Q: What does DFT (PBEsol) give for Fe_Co in MoCoNiSi3 (R3m) (14.3% Fe) (remark: doubtful: the average over energy may be far from the value at the Fermi level itself, and can even change the other way)?
A: The electronic DOS in a window of about ±0.4 eV centered on the Fermi energy is 0.513 states/eV per atom.

Task: estimate the DFT (PBE) result for neutral V_Mg (site 2 of 2) in Mg3FeB8 (Cmmm) (24-atom cell).
Answer: electronic DOS in a window of about ±0.4 eV centered on the Fermi energy 0.342 states/eV per atom, near-EF spin polarization -11.80 %, net spin magnetization integrated over the cell 2.787 Bohr magnetons and largest atomic spin magnetic moment 1.523 Bohr magnetons